Calculated properties

Task: estimate the r2SCAN result for a-Fe₇₄Si₁₀B₁₆ (at.%) (remark: a learned potential made the glass).
Answer: ρ 7.045 g/cm³, mean number of nearest neighbours 12.1, average nearest-neighbor bond length 2.487 angstrom and ΔEf -0.0240 eV atom⁻¹

Task: estimate the r2SCAN+rVV10 result for melt-quenched amorphous (Al₂O₃)₀.₄₈₈(MgO)₀.₂₇₂(B₂O₃)₀.₁₁₂(SiO₂)₀.₁₂₈ (remark: a learned potential made the glass).
Answer: ρ 2.880 g/cm³, E 119 GPa, average cation coordination 4.33, average nearest-neighbor bond length 1.792 angstrom and ΔEf -3.06 eV atom⁻¹